Crystal; Case; Method; Remark; ¹⁴N nuclear quadrupole coupling constant [MHz]
w-aluminum nitride; aluminum-site lithium adjacent to aluminum-site calcium, charge 0, spin 1/2, about C1 symmetry, nucleus: N with 1 N at 1.39 Å, 2 Al at 1.99 to 2.01 Å, 1 Li at 2.04 Å and 1 Ca at 2.48 Å, with the most spin; PBEsol on HSE06 geometries; the sign means little, as η is near 1; -3.65